First-principles data

| compound | system | functional | S–Ga distance to the 2 nearest Ga neighbors [Å] | spring constant along the S–Ga axis for each of the 2 nearest Ga atoms [eV/Å²] | S–Ga distance (3rd to 4th nearest Ga atoms) [Å] | spring constant for stretching between sulfur and the 3rd to 4th closest gallium atoms [eV/Å²] |
|---|---|---|---|---|---|---|
| α-gallium sesquioxide | S on the O site, charge state q = 0 | hybrid DFT (HSE06) | 2.16 | 12.3 | 2.26 | 8.0 |